Computed values

Mg-In compound Mg2In3 (R-3m, rhombohedral), neutral In on the Mg site (In_Mg), 35-atom simulation cell, In-rich chemical potentials / r²SCAN / E_f 0.1 eV
La-Ru-In compound LaRuIn (P31m, trigonal), neutral In on the Ru site (In_Ru) (next to 6 In and 3 La), 27-atom supercell, elemental reference states / HSE06 (remark: doubtful: it includes the strain energy of another functional's geometry) / E_f -0.3 eV
manganese rhodium arsenide MnRhAs (P63mc, hexagonal) / HSE06 (remark: doubtful: it includes the strain energy of another functional's geometry) / ΔE_f -0.5 eV/atom
Ga2AlPAs2 (010) (Imm2, orthorhombic), 4.0-Å-thick slab / PBEsol / γ_surf 0.6 J/m²
cobalt gallium germanide Co2Ga2Ge (P-3m1, trigonal), (10-10) surface, 10.2-Å-thick slab / PBEsol / workfunction 4.7 eV
Ti-Mo compound Ti3Mo13 (Amm2, orthorhombic) / MS1 / density of states within about 0.4 eV of the Fermi energy 0.618 states/eV per atom
zinc tungsten oxide Zn2WO4 (C2/c, monoclinic), (001) surface, 4.3-Å-thick slab / WC (remark: doubtful: it includes the strain energy of another functional's geometry) / γ_surf 1.0 J/m²
silver bismuth fluoride AgBiF4 (P4/mmm, tetragonal), (101) surface, 9.8-Å-thick slab / r²SCAN / γ_surf 0.3 J/m²
tantalum selenide TaSe3 (P21/m, monoclinic), Ta-site Pt (Pt_Ta) (site 2 of 2), 1/8 substitution / TM (remark: doubtful: it includes the strain energy of another functional's geometry) / ΔE_sub 3.2 eV
Ta5W4Pd (P4/mmm), (110) surface, 9.1 Å film / r2SCAN+SOC / density of states within about 0.2 eV of the Fermi energy 0.716 states/eV per atom
LuTlPo2 (11-20) (R-3m, rhombohedral), 8.8-Å-thick slab / r²SCAN / γ_surf 0.4 J/m²
MnCoPtGa, (110) film, about 8 Å thick, with Ir for the outermost Co / SOGGA / workfunction 4.9 eV
Mn-Cu-Zn-Al compound MnCu4ZnAl2 (P4/mmm, tetragonal) / PBEsol / cell length a 3.908 Å / c lattice constant 6.547 Å
cesium tin antimonide CsSnSb (C2/m, monoclinic), (110) surface, 8.4-Å-thick slab / PBEsol / electron affinity 3.2 eV
CaLaCuSe2Te (Cmcm, orthorhombic), Cu-site Zn (Zn_Cu), 1/6 substitution / r²SCAN / cell length a 4.153 Å / cell length b 13.77 Å / c lattice constant 11.81 Å / average distance from the dopant site to its 4 nearest neighbors 2.547 Å / relative change in mean atomic volume 0.815 %
Fe4RhNi3 (Pmma), Co substituting for Ni (site 3 of 3), 1 in 12 / PBEsol / cell length a 8.217 Å / cell length b 5.049 Å / c lattice constant 4.346 Å / average distance from the dopant site to its 12 nearest neighbors 2.528 Å / relative change in mean atomic volume 0.071 %
ordered Hg0.75Zn0.25Te (I-42m, tetragonal) / PBEsol / second-order elastic constant C44 22.88 GPa / Poisson's ratio ν_H in the Hill approximation 0.337 / longitudinal wave velocity of the polycrystalline aggregate 2.955 km s⁻¹ / S-wave velocity of the polycrystalline material 1.465 km s⁻¹ / θ_D from elastic constants 153.1 K
ordered CdS0.5Te0.25Se0.25 (I-4, tetragonal) / HSE06 / D_calc 5.227 g/cm^3 / average nearest-neighbour interatomic distance 2.606 Å / cell length a 6.122 Å / c lattice constant 12.21 Å / mean interatomic distance between selenium and its 4 nearest neighbouring atoms 2.675 Å / mean interatomic distance between tellurium and its 4 nearest neighbouring atoms 2.804 Å
Ba2ZnO2Cl2 (C2/m, monoclinic), Zn-site Sb (Sb_Zn), 1/6 substitution / TASK / M_tot per cell 1.008 Bohr magnetons / largest local spin magnetic moment μ_spin 0.356 Bohr magnetons
yttrium gallium selenide Y2Ga2Se (R-3m, rhombohedral), Se-site I (I_Se), 1/7 substitution / r2SCAN+SOC (remark: doubtful: it includes the strain energy of another functional's geometry) / ΔE_sub 2.1 eV
YCrO4 (I41/amd) / PBEsol / density of states within about 0.4 eV of the Fermi energy 0.419 states/eV per atom / DOS spin polarization near E_F 92.87 % / largest local spin magnetic moment μ_spin 0.894 Bohr magnetons
La6SiP2S3 (C2/m, monoclinic), neutral native Si interstitial (Si_i), cell size N_atoms = 36 / PBEsol (remark: doubtful: it relaxed to a cell whose proportions differ from the given one's by over 8%) / density of states within about 0.4 eV of the Fermi energy 0.388 states/eV per atom
iron silicide Fe11Si5 (Pm-3m, cubic), Fe-site In (In_Fe) (next to 3 Fe and 5 Si), 9.09% In-doped / PBEsol+DMFT / largest long-lived d-shell local moment in the paramagnetic state 2.361 Bohr magnetons / largest instantaneous d-shell moment m_inst 2.606 Bohr magnetons
Hf3Zr3CN5 (P3m1), neutral Hf vacancy (site 1 of 3), 36-atom cell / r²SCAN / density of states within about 0.4 eV of the Fermi energy 0.237 states/eV per atom